low-density a-InGaZnO4 (ρ = 5.53 g/cm³), H atom (of a hydroxyl; nearest O at 0.967 and 2.46 Å; its O has Ga at 1.98 Å (which has 5 O), Zn at 2.04 Å (5 O), Ga at 2.26 Å (5 O)) at interstitial H (charge +1; as a hydroxyl; nearest metals Zn at 2.4 Å, Ga at 2.6 Å, Ga at 2.6 Å, In at 3.1 Å and Zn at 3.2 Å) by r2SCAN meta-GGA (remark: such values missed their lab check, which had only other elements; a learned potential made the glass) => ²H QCC (C_Q) 0.298 MHz, asymmetry parameter η of the electric field gradient tensor 0.03